Calculated properties

1. Ba2Ca3Pt4 in No. 14: r2SCAN meta-GGA Ba 5d partial density of states at the Fermi level per eV per Ba atom 0.42, Ca 3d partial density of states at the Fermi level per eV per Ca atom 0.24, Pt 5d partial density of states at the Fermi level per eV per Pt atom 0.091